{"formula": "anatase cell of 8 TiO2 units with 5 of its titanium atoms replaced by tin", "case": "a single unstressed quasi-random cell", "xc": "PBEsol", "remark": "the same calculation in r2SCAN+rVV10 missed its lab check; these methods wrongly put other TiO2 phases below rutile", "energy difference ΔE relative to the rutile structure [meV per formula unit]": 86.7}
{"formula": "anatase TiO2 co-doped with 1 La and 1 V on Ti sites per 8 formula units", "case": "lowest-energy configuration found, zero stress", "xc": "LDA", "remark": "the same calculation in r2SCAN+rVV10 missed its lab check; the rutile cell is partly reconstructed; these methods wrongly put other TiO2 phases below rutile", "energy difference ΔE relative to the rutile structure [meV per formula unit]": -73.5}
{"formula": "anatase-type TiO2 containing 1 interstitial H and 1 Ti-site Gd for every 8 formula units", "case": "lowest-energy configuration found, zero stress", "xc": "LDA", "remark": "the same calculation in r2SCAN+rVV10 missed its lab check; these methods wrongly put other TiO2 phases below rutile", "energy difference ΔE relative to the rutile structure [meV per formula unit]": -35.4}
{"formula": "α-PbO2-type TiO2 with 2 Ge for Ti in 8 formula units", "case": "one quasi-random cell, stress-free", "xc": "r²SCAN+rVV10", "remark": "this method missed its lab check; these methods wrongly put other TiO2 phases below rutile; the α-PbO2-type cell's phonons weren't tested", "energy difference ΔE relative to the rutile structure [meV per formula unit]": -32.1}
{"formula": "anatase-type TiO2 containing 1 interstitial Li and 1 Ti-site Y for every 8 formula units", "case": "lowest-energy configuration found, zero stress", "xc": "HSE06 on r²SCAN+rVV10 geometries", "remark": "the same calculation in r2SCAN+rVV10 missed its lab check; these methods wrongly put other TiO2 phases below rutile", "energy difference ΔE relative to the rutile structure [meV per formula unit]": -100.4}
{"formula": "anatase TiO2 co-doped with 2 Al and 2 Sb on Ti sites per 8 formula units", "case": "lowest-energy configuration found, zero stress", "xc": "HSE06 on r²SCAN+rVV10 geometries", "remark": "the same calculation in r2SCAN+rVV10 missed its lab check; these methods wrongly put other TiO2 phases below rutile", "energy difference ΔE relative to the rutile structure [meV per formula unit]": 61.6}
{"formula": "brookite TiO2 with 1 Al for Ti and 1 P for Ti in 8 formula units", "case": "lowest-energy configuration found, zero stress", "xc": "LDA", "remark": "the same calculation in r2SCAN+rVV10 missed its lab check; the brookite cell is partly reconstructed; these methods wrongly put other TiO2 phases below rutile; the brookite cell's phonons weren't tested", "energy difference ΔE relative to the rutile structure [meV per formula unit]": -65.0}
{"formula": "Zn-doped anatase TiO2 with 2 Zn substituting for Ti and 2 oxygen vacancies per 8 formula units", "case": "lowest-energy configuration found, zero stress", "xc": "LDA", "remark": "the same calculation in r2SCAN+rVV10 missed its lab check; the rutile cell is probably only metastable; the anatase cell is probably only metastable; the anatase cell is partly reconstructed; these methods wrongly put other TiO2 phases below rutile", "energy difference ΔE relative to the rutile structure [meV per formula unit]": -139.7}
{"formula": "Zn-doped α-PbO2-type TiO2 (1 Zn_Ti + 1 V_O per 16 f.u.)", "case": "lowest-energy configuration found, zero stress", "xc": "HSE06 on r²SCAN+rVV10 geometries", "remark": "the same calculation in r2SCAN+rVV10 missed its lab check; these methods wrongly put other TiO2 phases below rutile; the α-PbO2-type cell's phonons weren't tested", "energy difference ΔE relative to the rutile structure [meV per formula unit]": 26.8}
{"formula": "anatase TiO2 co-doped with 1 Sc and 1 V on Ti sites per 8 formula units", "case": "lowest-energy configuration found, zero stress", "xc": "HSE06 on r²SCAN+rVV10 geometries", "remark": "the same calculation in r2SCAN+rVV10 missed its lab check; these methods wrongly put other TiO2 phases below rutile", "energy difference ΔE relative to the rutile structure [meV per formula unit]": -54.2}
{"formula": "(N, F) co-doped TiO2 in the α-PbO2 structure (1 N and 1 F on O sites per 16 f.u.)", "case": "lowest-energy configuration found, zero stress", "xc": "HSE06 on r²SCAN+rVV10 geometries", "remark": "the same calculation in r2SCAN+rVV10 missed its lab check; these methods wrongly put other TiO2 phases below rutile; the α-PbO2-type cell's phonons weren't tested", "energy difference ΔE relative to the rutile structure [meV per formula unit]": 0.0}
{"formula": "anatase-type TiO2 containing 1 interstitial H and 1 Ti-site Al for every 8 formula units", "case": "lowest-energy configuration found, zero stress", "xc": "PBEsol", "remark": "the same calculation in r2SCAN+rVV10 missed its lab check; these methods wrongly put other TiO2 phases below rutile", "energy difference ΔE relative to the rutile structure [meV per formula unit]": -31.1}